Relaxed structures from a DFT study of C on Si's site next to Ti on Si's site in Si3N4 (P63/m)

They can include metastable forms and reference structures, such as a clean host or a free molecule. Learned potentials proposed many of the starting structures, and made any amorphous part.

A periodic cell (CN96Si70Ti, charge -1, net moment 1 μB), relaxed in HSE06:
168
Lattice="0 -13.173 0 11.4082 -6.5865 0 -3.8027 6.5865 11.6245" pbc="T T T"
C 2.425 -1.471 0.357
N 3.653 -2.144 0.603
N 8.602 -15.339 0.719
Si 5.305 -14.663 0.696
Si 10.02 -14.337 0.723
N 5.225 -12.953 0.722
N 8.982 -11.2 0.712
Si -0.202 -10.521 0.742
Si 7.393 -10.497 0.729
N -0.007 -8.796 0.732
N 4.82 -8.759 0.719
N 7.614 -8.779 0.742
Si 1.588 -8.127 0.733
Si 9.21 -8.09 0.721
Si 6.228 -7.745 0.73
N 1.434 -6.4 0.731
N 8.99 -6.366 0.735
N 5.142 -4.582 0.719
Si 3.544 -3.899 0.713
N 1.367 -11.241 0.765
N 1.262 -2.011 0.857
Si 7.767 -15.833 2.147
N 6.153 -15.165 2.136
N 0.043 -4.319 2.142
N 10.375 -17.571 2.194
N 10.019 -13.343 2.155
Si 5.145 -12.01 2.183
Si 2.233 -11.671 2.244
Si 9.851 -11.603 2.159
N 6.584 -10.997 2.178
N 3.812 -10.924 2.182
Si 4.02 -9.237 2.183
N 2.428 -8.543 2.186
N 10.103 -8.518 2.162
N 6.187 -6.781 2.174
Si 1.384 -5.42 2.17
Si 8.972 -5.414 2.182
Si 5.989 -5.056 2.175
N 2.787 -4.403 2.179
N 7.58 -4.379 2.17
Si 0.331 -2.584 2.219
N 2.535 -13.267 2.347
N 8.588 -15.309 3.581
Si 5.373 -14.682 3.615
Si 10.009 -14.299 3.605
N 5.261 -12.957 3.636
N 9.004 -11.178 3.621
Si -0.214 -10.477 3.643
Si 7.403 -10.493 3.621
N -0.024 -8.755 3.627
N 7.63 -8.773 3.616
N 4.834 -8.737 3.635
Si 1.579 -8.101 3.629
Si 9.23 -8.1 3.617
Si 6.244 -7.732 3.629
N 1.399 -6.368 3.625
N 9.009 -6.375 3.628
N 5.162 -4.624 3.633
Si 3.586 -3.892 3.637
N 3.803 -2.193 3.64
Si 2.454 -1.084 3.637
N 1.375 -11.12 3.676
N 1.057 -2.15 3.702
Si 7.802 -2.663 5.033
Si 5.195 -12.012 5.079
Si 2.215 -11.653 5.093
N 3.813 -10.971 5.084
N 6.604 -10.99 5.084
Si 4.017 -9.256 5.075
N 2.434 -8.539 5.078
N -1.416 -6.776 5.064
N 6.213 -6.789 5.087
Si 1.381 -5.427 5.082
Si 8.982 -5.429 5.081
Si -1.586 -5.052 5.086
Si 6.012 -5.065 5.079
N 0.005 -4.383 5.092
N 2.784 -4.412 5.086
N 7.602 -4.384 5.06
Si 0.227 -2.665 5.109
N -1.365 -1.967 5.085
N 6.214 -1.977 5.063
N -1.03 2.184 5.088
N 2.401 -0.196 5.153
N 8.618 -15.336 6.46
N 5.222 -12.966 6.531
Si -0.208 -10.503 6.534
Si 7.404 -10.502 6.544
N 0 -8.785 6.52
N 4.829 -8.766 6.532
N 7.611 -8.787 6.536
Si 1.592 -8.107 6.528
Si 9.202 -8.114 6.533
Si -1.379 -7.74 6.508
Si 6.232 -7.746 6.534
N 1.412 -6.381 6.533
N 9.016 -6.389 6.528
N 5.172 -4.631 6.535
Si 3.591 -3.914 6.538
N 3.799 -2.2 6.546
Si 5.387 -1.521 6.521
N 1.379 -11.195 6.554
N 8.99 -11.204 6.553
N 1.02 -2.182 6.571
Si 2.419 -1.155 6.565
Si 7.812 -2.681 7.904
Si 5.185 -12.021 7.985
N 3.799 -10.986 7.986
N 6.598 -11.011 7.997
Si 4.014 -9.273 7.977
N 2.44 -8.554 7.975
N -1.339 -6.784 7.958
N 6.205 -6.811 7.995
Si 1.38 -5.437 7.989
Si -1.578 -5.081 8.01
Si 6.013 -5.082 7.986
N 0.005 -4.393 8.008
N 2.782 -4.416 7.989
N 7.602 -4.405 7.954
Si 0.214 -2.684 8.009
N -1.379 -1.999 7.989
N 6.223 -1.976 7.969
N 2.384 -0.215 8.022
Si -2.423 1.141 7.981
Si 2.206 1.508 7.998
N -1.016 2.154 7.98
N -2.692 4.408 9.227
N 0.041 -8.811 9.404
N 4.807 -8.779 9.437
N 7.611 -8.827 9.444
Si 1.609 -8.113 9.428
Si -1.332 -7.779 9.385
Si 6.224 -7.781 9.439
N 1.417 -6.39 9.44
N 5.167 -4.639 9.434
Si 3.592 -3.913 9.441
N 3.801 -2.199 9.444
Si -2.211 -1.555 9.443
Si 5.398 -1.514 9.437
N -2.371 0.168 9.424
N 5.199 0.213 9.436
Si -0.218 2.664 9.428
Si 7.416 -10.553 9.465
N -2.425 -4.735 9.497
N 1.012 -2.197 9.469
Si 2.414 -1.165 9.466
N 1.361 1.949 9.45
Si 5.17 -12.02 10.898
N 3.787 -10.973 10.898
N 6.583 -11.014 10.912
Si 3.992 -9.255 10.894
N 2.399 -8.56 10.9
N 6.159 -6.839 10.885
Si 1.387 -5.438 10.897
Si 5.996 -5.109 10.885
N 7.589 -4.527 10.877
N -0.026 -4.448 10.911
N 2.78 -4.405 10.894
Si 0.194 -2.722 10.912
N -1.383 -1.998 10.902
N 6.215 -1.912 10.891
N 2.389 -0.201 10.911
Si -2.432 1.095 10.884
Si 2.198 1.524 10.902
N -1.077 2.202 10.881
Ti -3.422 3.92 10.905
N -1.41 -6.991 10.966
Si -1.6 -5.21 10.99

A periodic cell (CN96Si70Ti, charge -2), relaxed in HSE06:
168
Lattice="0 -13.173 0 11.4082 -6.5865 0 -3.8027 6.5865 11.6245" pbc="T T T"
N 8.613 -15.344 0.714
Si 10.02 -14.329 0.709
N 5.236 -12.951 0.729
N 1.376 -11.195 0.681
N 8.984 -11.194 0.726
Si -0.196 -10.506 0.704
Si 7.394 -10.497 0.726
N -0.005 -8.78 0.718
N 7.611 -8.779 0.734
N 4.82 -8.75 0.73
Si 1.591 -8.108 0.73
Si 9.205 -8.091 0.736
Si 6.229 -7.742 0.723
N 1.427 -6.382 0.737
N 8.998 -6.366 0.728
N 5.157 -4.601 0.721
Si 5.294 -14.673 0.762
Si 3.567 -3.871 0.767
N 3.699 -2.154 0.906
N 1.247 -2.056 1.008
C 2.485 -1.592 1.59
Si 2.235 -11.718 2.09
N 10.392 -17.587 2.16
Si 7.798 -15.839 2.16
N 6.224 -15.134 2.179
N 2.53 -13.394 2.158
N 10 -13.383 2.161
Si 5.177 -12.022 2.179
Si 9.818 -11.653 2.173
N 3.809 -10.971 2.172
N 6.585 -10.989 2.179
Si 4.013 -9.267 2.179
N 2.432 -8.553 2.182
N 10.041 -8.561 2.191
N 6.198 -6.793 2.176
Si 1.382 -5.439 2.195
Si 8.984 -5.422 2.176
Si 6.009 -5.067 2.17
N -0.001 -4.4 2.206
N 2.794 -4.446 2.214
N 7.598 -4.386 2.169
Si 0.235 -2.678 2.275
Si 2.454 -1.295 3.496
N 8.631 -15.36 3.601
Si 10.037 -14.347 3.601
N 5.253 -12.972 3.634
N 1.392 -11.26 3.577
N 8.976 -11.208 3.625
Si -0.178 -10.533 3.605
Si 7.392 -10.499 3.628
N 0.009 -8.806 3.616
N 4.82 -8.762 3.635
N 7.605 -8.781 3.637
Si 1.594 -8.118 3.635
Si 9.202 -8.111 3.64
Si 6.223 -7.743 3.632
N 1.399 -6.395 3.647
N 9.016 -6.384 3.628
N 5.192 -4.657 3.636
Si 5.416 -14.701 3.652
Si 3.618 -3.936 3.657
N 0.978 -2.2 3.739
N 3.883 -2.254 3.765
Si 2.218 -11.735 5.037
N -1.405 -6.806 5.04
N 2.418 -0.267 5.047
Si 5.184 -12.028 5.078
N 3.799 -10.997 5.074
N 6.58 -10.989 5.081
Si 4.01 -9.284 5.083
N 2.433 -8.564 5.087
N 6.2 -6.802 5.092
Si 1.379 -5.44 5.099
Si 8.999 -5.437 5.081
Si -1.596 -5.082 5.075
Si 6.029 -5.077 5.087
N -0.009 -4.408 5.118
N 2.794 -4.442 5.103
N 7.618 -4.4 5.07
Si 0.188 -2.684 5.149
Si 7.833 -2.683 5.056
N -1.4 -1.981 5.111
N 6.268 -1.962 5.098
N -0.999 2.155 5.064
N 8.647 -15.369 6.483
N 5.222 -12.971 6.536
N 1.384 -11.236 6.504
N 8.972 -11.199 6.514
Si -0.192 -10.515 6.519
Si 7.391 -10.497 6.531
N 0.011 -8.798 6.51
N 4.816 -8.772 6.538
Si 1.595 -8.113 6.542
Si -1.369 -7.75 6.494
Si 6.214 -7.746 6.545
N 1.421 -6.389 6.548
N 9.016 -6.38 6.54
N 5.19 -4.616 6.536
Si 3.6 -3.915 6.546
Si 5.404 -1.527 6.541
Si 2.431 -1.162 6.51
N 7.595 -8.78 6.553
Si 9.185 -8.106 6.555
N 1.018 -2.179 6.576
N 3.815 -2.206 6.572
N -1.358 -6.764 7.887
Si 7.841 -2.679 7.942
Si 5.177 -12.016 7.982
N 3.793 -10.98 7.986
N 6.569 -10.982 7.979
Si 4.005 -9.267 7.992
N 2.431 -8.557 7.996
N 6.175 -6.789 7.992
Si 1.384 -5.431 7.998
Si -1.587 -5.057 7.971
Si 6.021 -5.058 7.994
N 0.01 -4.38 7.997
N 2.796 -4.415 7.999
N 7.613 -4.398 7.972
Si 0.213 -2.668 8.019
N -1.377 -1.96 8.003
N 6.25 -1.967 7.989
N 2.403 -0.214 7.983
Si -2.41 1.159 7.994
Si 2.202 1.506 7.973
N -1.001 2.166 7.978
N -2.664 4.419 9.264
Si 7.394 -10.48 9.426
N 0.028 -8.772 9.411
N 7.583 -8.758 9.445
Si -1.325 -7.667 9.388
Si 6.198 -7.73 9.45
N 1.443 -6.374 9.446
N 5.192 -4.6 9.448
N -2.426 -4.535 9.39
Si 2.435 -1.152 9.441
N 5.204 0.215 9.435
N 1.36 1.956 9.432
Si -0.215 2.706 9.437
N 4.788 -8.749 9.452
Si 1.593 -8.098 9.456
Si 3.598 -3.908 9.453
N 1.023 -2.161 9.461
N 3.818 -2.192 9.455
Si -2.221 -1.517 9.454
Si 5.418 -1.512 9.452
N -2.376 0.214 9.45
N -1.444 -6.751 10.726
Si -1.603 -5.13 10.838
Si 5.177 -12.009 10.891
N 3.787 -10.971 10.893
N 6.579 -10.988 10.878
Si 3.972 -9.251 10.906
N 2.368 -8.575 10.935
N 6.172 -6.783 10.894
Si 1.355 -5.427 10.902
Si 6.045 -5.039 10.902
N -0.009 -4.376 10.892
N 2.78 -4.403 10.9
N 7.626 -4.405 10.93
Si 0.205 -2.677 10.906
N -1.375 -1.954 10.902
N 6.249 -1.889 10.915
N 2.397 -0.199 10.898
Si -2.421 1.165 10.91
Si 2.193 1.526 10.891
N -1.038 2.236 10.909
Ti -3.332 4.096 10.982

A periodic cell (CN96Si70Ti, charge -3, net moment 1 μB), relaxed in HSE06:
168
Lattice="0 -13.173 0 11.4082 -6.5865 0 -3.8027 6.5865 11.6245" pbc="T T T"
C 2.319 -1.607 0.126
N 3.657 -2.172 0.587
N 8.599 -15.348 0.722
Si 5.254 -14.678 0.696
Si 10.011 -14.337 0.725
N 5.232 -12.955 0.72
N 8.974 -11.21 0.715
Si -0.195 -10.528 0.743
Si 7.392 -10.498 0.733
N -0.012 -8.798 0.733
N 4.817 -8.724 0.719
Si 1.584 -8.129 0.735
Si 9.243 -8.117 0.692
Si 6.248 -7.742 0.731
N 1.445 -6.411 0.738
N 8.987 -6.374 0.736
N 5.144 -4.607 0.717
Si 3.55 -3.884 0.694
N 1.378 -11.23 0.773
N 7.615 -8.783 0.752
N 1.22 -1.755 0.994
Si 7.753 -15.833 2.145
N 6.143 -15.171 2.135
N 0.05 -4.297 2.144
N 10.373 -17.575 2.195
N 10.019 -13.338 2.156
Si 5.12 -12.023 2.184
Si 9.866 -11.585 2.154
N 6.572 -10.999 2.18
N 3.825 -10.89 2.175
Si 4.025 -9.213 2.18
N 2.424 -8.542 2.191
N 10.069 -8.527 2.177
N 6.196 -6.782 2.181
Si 1.379 -5.403 2.161
Si 8.969 -5.424 2.176
Si 5.987 -5.059 2.172
N 2.796 -4.411 2.17
N 7.578 -4.381 2.171
Si 0.33 -2.506 2.172
Si 2.254 -11.651 2.251
N 2.682 -13.197 2.434
N 8.581 -15.307 3.577
Si 5.366 -14.685 3.614
Si 10.001 -14.294 3.606
N 5.294 -12.958 3.645
N 9.001 -11.182 3.622
Si -0.219 -10.474 3.642
Si 7.398 -10.5 3.618
N -0.03 -8.752 3.624
N 7.618 -8.778 3.632
N 4.826 -8.72 3.639
Si 1.573 -8.094 3.629
Si 9.219 -8.104 3.614
Si 6.245 -7.73 3.634
N 1.395 -6.363 3.622
N 8.999 -6.376 3.631
N 5.159 -4.631 3.632
Si 3.581 -3.893 3.628
Si 2.452 -1.087 3.634
N 1.37 -11.111 3.678
N 3.799 -2.2 3.659
N 1.043 -2.132 3.71
Si 7.795 -2.66 5.031
Si 5.2 -12.017 5.082
Si 2.215 -11.665 5.085
N 3.814 -10.974 5.078
N 6.603 -10.987 5.09
Si 4.011 -9.258 5.073
N 2.429 -8.538 5.077
N -1.419 -6.779 5.068
N 6.212 -6.788 5.093
Si 1.376 -5.425 5.08
Si 8.976 -5.429 5.08
Si -1.589 -5.055 5.086
Si 6.008 -5.063 5.08
N 0.001 -4.382 5.096
N 2.781 -4.417 5.083
N 7.597 -4.384 5.053
Si 0.222 -2.66 5.101
N -1.376 -1.97 5.087
N 6.203 -1.986 5.064
N -1.032 2.18 5.087
N 2.391 -0.202 5.168
N 8.608 -15.336 6.446
N 5.222 -12.969 6.533
N 1.381 -11.194 6.549
Si -0.209 -10.503 6.535
Si 7.406 -10.506 6.548
N -0.004 -8.788 6.51
N 4.825 -8.769 6.529
N 7.607 -8.788 6.544
Si 1.584 -8.108 6.53
Si 9.199 -8.115 6.534
Si -1.391 -7.74 6.529
Si 6.229 -7.748 6.539
N 1.416 -6.381 6.53
N 9.013 -6.391 6.526
N 5.165 -4.637 6.534
Si 3.585 -3.915 6.537
N 3.787 -2.203 6.545
Si 5.378 -1.529 6.528
N 8.989 -11.205 6.555
N 1.01 -2.183 6.573
Si 2.41 -1.159 6.569
N 7.6 -4.409 7.936
Si 7.804 -2.668 7.914
Si 5.185 -12.033 7.993
N 3.798 -10.992 7.982
N 6.596 -11.014 7.999
Si 4.009 -9.279 7.976
N 2.442 -8.552 7.973
N -1.32 -6.785 7.96
N 6.197 -6.814 7.997
Si 1.378 -5.44 7.992
Si -1.574 -5.097 8.015
Si 6.014 -5.078 7.99
N 0.007 -4.393 8.01
N 2.777 -4.413 7.988
Si 0.212 -2.687 8.012
N -1.383 -2.008 7.986
N 6.201 -1.995 7.962
N 2.385 -0.215 8.023
Si -2.427 1.144 7.983
Si 2.202 1.506 7.998
N -1.009 2.14 7.975
N -2.708 4.443 9.171
N 0.047 -8.808 9.382
N 4.803 -8.79 9.433
N 7.602 -8.826 9.446
Si 1.601 -8.114 9.432
Si -1.369 -7.8 9.438
Si 6.213 -7.782 9.444
N 1.437 -6.386 9.441
N 5.156 -4.653 9.431
Si 3.593 -3.911 9.443
N 3.807 -2.201 9.442
Si -2.214 -1.565 9.439
N -2.358 0.149 9.409
N 5.203 0.202 9.438
N 1.358 1.948 9.45
Si -0.227 2.678 9.429
Si 7.42 -10.554 9.466
N -2.414 -4.698 9.491
N 1.012 -2.181 9.466
Si 5.439 -1.542 9.476
Si 2.432 -1.168 9.466
Si 5.176 -12.033 10.9
N 3.792 -10.976 10.895
N 6.588 -11.019 10.913
Si 3.983 -9.255 10.895
N 2.4 -8.557 10.902
N -1.363 -6.913 10.926
N 6.124 -6.852 10.887
Si 1.383 -5.438 10.901
Si 6.004 -5.103 10.885
N 7.588 -4.598 10.862
N -0.01 -4.419 10.911
N 2.778 -4.4 10.896
Si 0.201 -2.704 10.913
N -1.386 -1.998 10.903
N 6.237 -1.951 10.898
N 2.405 -0.202 10.908
Si -2.439 1.069 10.878
Si 2.201 1.522 10.899
N -1.084 2.178 10.871
Si -1.582 -5.2 10.987
Ti -3.188 3.842 11.002
